Calculated properties

Q: What does HSE06 (relaxed in HSE06) give for interstitial hydrogen in amorphous indium antimony oxide (In:Sb = 5:1) (remark: a learned potential made the glass; not checked against measurements; in r2SCAN it would probably ionise first at some sites)?
A: The standard deviation over sites of the lowest single-hop barrier (charge -1, H moves among the metals) is 0.19 eV.

Q: What does DFT-r2SCAN give for interstitial H in amorphous In-Sn oxide (In:Sn = 5:1) (remark: a learned potential made the glass; not checked against measurements)?
A: The standard deviation over sites of the lowest single-hop barrier (charge +1, the proton moves to another O) is 0.16 eV.